[PET-OMAD, Reuss's bound at 300 K (on a structure that the potential relaxed and DFT didn't)] Ti3MgON3 (P4/mmm): Reuss-averaged bulk modulus B_R at 300 K (ML potential) = 210 GPa
[PBEsol, harmonic] NeIr4P12 (Im-3), element: Ne: PBEsol frequency of the lowest zone-center optical mode (imaginary given as negative) = 146 1/cm, highest zone-centre vibrational frequency in PBEsol neglecting LO–TO splitting = 478 1/cm, lowest cell-doubling zone-boundary phonon frequency from PBEsol (imaginary frequencies given as negative) = 105 1/cm, largest imaginary phonon frequency from PBEsol (shown as negative, 0 if none) = 0 1/cm, PBEsol highest phonon frequency ω_max = 516 1/cm, average phonon frequency (PBEsol) = 305 1/cm
[r2SCAN] Ba2BiMgO6 (Fm-3m): total magnetic moment per atom = 0.10 Bohr magnetons per atom
[r2SCAN] Ca2PCl (R-3m): density = 2.39 g/cm³